First-principles data

* N,N'-dimethylacetamidinate complex Al(Me-amd)Cl<sub>2</sub> adsorbed on the Al-terminated (100) surface of NiAl, Me-amd: N,N'-dimethylacetamidinate: r2SCAN+rVV10//rev-vdW-DF2 (remark: the same calculation in rev-vdW-DF2 missed its lab check on binding energies) ΔG<sub>ads</sub> (harmonic approximation, 200 °C, 10 Pa) -2.02 eV, ΔG<sub>ads</sub> (harmonic approximation, 300 °C, 10 Pa) -1.67 eV, ΔG<sub>ads</sub> (harmonic approximation, 400 °C, 10 Pa) -1.31 eV